First-principles data

When the tetragonal CaPdAuGa2(100) surface (P4/nmm) (8.4 Å slab) is calculated with r2SCAN, the vacuum work function is 3.88 eV.
When the zircon-type EuCrO4(100) surface (7.3 Å slab) is calculated with PBEsol, the vacuum work function is 4.66 eV.
When the rhombohedral Pt3Cu(11-20) surface (R-3m) (4.1 Å slab) is calculated with HSE06, the vacuum work function is 5.03 eV.
When the (100) surface of W5Ag3 (Immm) (5.0 Å film) is calculated with r2SCAN (remark: doubtful: the cell's symmetry or starting geometry may have kept it from a lower structure), the vacuum work function is 4.06 eV.
We ran r2SCAN on a freestanding sheet of MnAsSe4 and found that its vacuum work function is 5.54 eV.
When the orthorhombic TiNiGeSi(100) surface (Pmn2_1) (5.8 Å slab) is calculated with LDA, the vacuum work function is 4.68 eV.
We ran r²SCAN+SOC on the orthorhombic PdIn2(010) surface (Fddd) (4.9 Å slab) and found that its vacuum work function is 4.22 eV.
We ran r2SCAN on the orthorhombic ordered Zr0.5Ti1.5N(010) surface (Amm2) (3.5 Å slab) and found that its vacuum work function is 3.77 eV.
We ran BEEF-vdW on the tetragonal Sc4AsSe4(001) surface (I4/m) (8.1 Å slab) and found that its vacuum work function is 3.99 eV.
We ran r2SCAN on the hexagonal Au2SnBi(11-20) surface (P-6m2) (4.5 Å slab) and found that its vacuum work function is 4.12 eV.
When Al substituting for Ge (4-fold site) in a sheet of Ge2Te3 (3.57% Al) is calculated with r2SCAN, the vacuum work function is 5.14 eV.
When the cubic Sr2InSn(110) surface (Fm-3m) (11.3 Å slab) is calculated with HSE06, the vacuum work function is 3.04 eV.
When the orthorhombic Au2Ag3Cu2(100) surface (Cmmm) (10.2 Å slab) is calculated with PBEsol, the vacuum work function is 4.63 eV.
When a freestanding sheet of orthorhombic ordered Ge0.4Si0.6C (Imm2) (1-layer) is calculated with HSE06 (remark: doubtful), the vacuum work function is 4.69 eV.
We ran r2SCAN on the trigonal Co2Pd3Ni(11-20) surface (P3m1) (3.9 Å slab) and found that its vacuum work function is 4.52 eV.
When the orthorhombic Mg2CuNiGe2(010) surface (Ibam) (6.2 Å slab) is calculated with PBEsol, the vacuum work function is 3.69 eV.